FeNi5Ir6 (Immm, #71)
functional: r2SCAN meta-GGA
saturation magnetization: 0.13 T
spin polarization of the density of states at the Fermi level: 6 %

AgCuCr2O4 (P-6m2, #187)
functional: r²SCAN+U
hydrostatic pressure coefficient of the energy gap: 11.0 meV/GPa
calculated band gap volume deformation potential: -1.72 eV
calculated V(∂E_g^dir/∂V): -2.59 eV
volume scaling exponent of the magnetic moment: 0.25
modulus of hydrostatic compression: 157 GPa

Hf4PtCu (Cmmm, #65)
functional: r2SCAN meta-GGA
shear modulus of elasticity: 57.5 GPa
Young's modulus of elasticity: 152 GPa
Poisson's ratio: 0.32
theoretical density: 14.2 g cm⁻³
modulus of hydrostatic compression: 145 GPa
Ranganathan–Ostoja-Starzewski anisotropy index: 0.73

Nb14WAl (P4/mmm)
functional: r2SCAN meta-GGA
product of resistivity and electron mean free path along the least favourable axis: 7.75 ×10⁻¹⁶ Ω m²